Simulation summary

| compound | symmetry | method | density of states at the Fermi energy including spin-orbit interaction [per eV per atom] |
|---|---|---|---|
| Mg$_{5}$Au$_{2}$Ga | Pbam | r²SCAN | 0.24 |
| Au$_{2}$Ga$_{2}$Al | P6$_{3}$/mmc | r²SCAN | 0.26 |